DFT results

TiVW (P4/nmm) by r²SCAN => sizes of spin moments (with spin-orbit coupling, Ti) 0.45 μB, sizes of spin moments (with spin-orbit coupling, V) 0.16 μB
AgCrIO6 (P-31c) by r²SCAN => sizes of spin moments (with spin-orbit coupling, Ag) 0.25 μB, sizes of spin moments (with spin-orbit coupling, Cr) 1.99 μB, net spin moment (with spin-orbit coupling) 2.01 μB per formula unit
K3 La3 S8 U1 (R-3m) by r2SCAN+rVV10 => sizes of spin moments (with spin-orbit coupling, U) 1.75 μB, net spin moment (with spin-orbit coupling) 1.88 μB per formula unit
Mn1 O24 P6 Sb2 Ti3 (P1) by r2SCAN+U => sizes of spin moments (with spin-orbit coupling, Mn) 4.12 μB, net spin moment (with spin-orbit coupling) 3.00 μB per formula unit
Ca2NiWO6 (P21/c) by r2SCAN+U => sizes of spin moments (with spin-orbit coupling, Ni) 1.70 μB
I7 Se1 V3 (P1) by r2SCAN+U+rVV10 => sizes of spin moments (with spin-orbit coupling, V) 1.99 μB, net spin moment (with spin-orbit coupling) 6.04 μB per formula unit
Ba6 O8 U1 (Fm-3m) by r2SCAN+U => sizes of spin moments (with spin-orbit coupling, U) 0.94 μB, net spin moment (with spin-orbit coupling) 1.81 μB per formula unit
TaMn2Ga5 (I4/mmm) by r²SCAN => sizes of spin moments (with spin-orbit coupling, Mn) 3.12 μB, net spin moment (with spin-orbit coupling) 5.90 μB per formula unit
La3 Rb4 Te8 U1 (R-3m) by r2SCAN+rVV10 => sizes of spin moments (with spin-orbit coupling, U) 2.66 μB, net spin moment (with spin-orbit coupling) 2.89 μB per formula unit
Ca3 Ce2 N6 U1 (C2/m) by r²SCAN => sizes of spin moments (with spin-orbit coupling, Ce) 0.45 μB, sizes of spin moments (with spin-orbit coupling, U) 0.80 μB
Au2 Cu2 Mn1 (C2/m) by r²SCAN => sizes of spin moments (with spin-orbit coupling, Mn) 4.09 μB, net spin moment (with spin-orbit coupling) 4.25 μB per formula unit
I6 Mn1 Zn2 (C2/m) by r2SCAN+U+rVV10 => sizes of spin moments (with spin-orbit coupling, Mn) 4.60 μB
Br6 Cs1 Ni1 Tl1 (P312) by r2SCAN+U+rVV10 => sizes of spin moments (with spin-orbit coupling, Ni) 1.64 μB, net spin moment (with spin-orbit coupling) 2.00 μB per formula unit
YFeIrSi2 (I-4m2) by r²SCAN => sizes of spin moments (with spin-orbit coupling, Fe) 1.41 μB
Au2 K2 Np1 Se4 (C2/m) by r2SCAN+rVV10 => sizes of spin moments (with spin-orbit coupling, Np) 2.95 μB, net spin moment (with spin-orbit coupling) 2.88 μB per formula unit
Yb3YS6 (P21/m) by r²SCAN => sizes of spin moments (with spin-orbit coupling, Yb) 0.64 μB
Cs1 F8 Hg2 Rb1 (I-4) by r²SCAN => sizes of spin moments (with spin-orbit coupling, Hg) 0.33 μB, sizes of spin moments (with spin-orbit coupling, F) 0.16 μB
Ac1 O6 Ru1 Sn1 (P-31c) by r²SCAN => sizes of spin moments (with spin-orbit coupling, Ru) 1.59 μB
EuPuN2 (R-3m) by r²SCAN => sizes of spin moments (with spin-orbit coupling, Eu) 6.50 μB, sizes of spin moments (with spin-orbit coupling, Pu) 3.70 μB, sizes of spin moments (with spin-orbit coupling, N) 0.23 μB, net spin moment (with spin-orbit coupling) 10.82 μB per formula unit
Am5 Li1 Se8 (I-4) by r²SCAN => sizes of spin moments (with spin-orbit coupling, Am) 5.84 μB, sizes of spin moments (with spin-orbit coupling, Se) 0.19 μB, net spin moment (with spin-orbit coupling) 29.29 μB per formula unit
Ni2Pd3Pt2 (C2/m) by r²SCAN => sizes of spin moments (with spin-orbit coupling, Ni) 1.13 μB, sizes of spin moments (with spin-orbit coupling, Pd) 0.26 μB, sizes of spin moments (with spin-orbit coupling, Pt) 0.37 μB, net spin moment (with spin-orbit coupling) 3.56 μB per formula unit
CsMnCmSe3 (Cmcm) by r2SCAN+rVV10 => sizes of spin moments (with spin-orbit coupling, Mn) 4.14 μB, sizes of spin moments (with spin-orbit coupling, Cm) 6.57 μB
Pu1 Te2 Tl1 (R-3m) by r2SCAN+rVV10 => sizes of spin moments (with spin-orbit coupling, Pu) 4.79 μB, net spin moment (with spin-orbit coupling) 4.86 μB per formula unit
Pa2 Rh1 Se6 Tl3 (C2/m) by r2SCAN+rVV10 => sizes of spin moments (with spin-orbit coupling, Pa) 0.50 μB, net spin moment (with spin-orbit coupling) 1.18 μB per formula unit
Ac1 Li1 N4 Np2 (Cmcm) by r²SCAN => sizes of spin moments (with spin-orbit coupling, Np) 2.37 μB
Rb3Pu2HfS6 (C2/m) by r2SCAN+rVV10 => sizes of spin moments (with spin-orbit coupling, Pu) 4.73 μB, net spin moment (with spin-orbit coupling) 10.67 μB per formula unit
Ag1 Ca2 O6 Pu1 (C2/m) by r2SCAN+U => sizes of spin moments (with spin-orbit coupling, Pu) 1.20 μB
Au1 Fe2 Pt8 (C2/m) by r²SCAN => sizes of spin moments (with spin-orbit coupling, Fe) 3.46 μB, sizes of spin moments (with spin-orbit coupling, Pt) 0.28 μB, net spin moment (with spin-orbit coupling) 8.98 μB per formula unit
Cl18 Gd1 Ta6 (R-3) by r2SCAN+rVV10 => sizes of spin moments (with spin-orbit coupling, Gd) 6.92 μB, net spin moment (with spin-orbit coupling) 7.97 μB per formula unit
NaPaCl5 (C2/c) by r2SCAN+rVV10 => sizes of spin moments (with spin-orbit coupling, Pa) 0.85 μB
Ca2 Co1 Rh1 Sn4 (Amm2) by r²SCAN => sizes of spin moments (with spin-orbit coupling, Co) 0.73 μB
CaUF6 (Fm-3m) by r2SCAN+U => sizes of spin moments (with spin-orbit coupling, U) 1.57 μB, net spin moment (with spin-orbit coupling) 1.90 μB per formula unit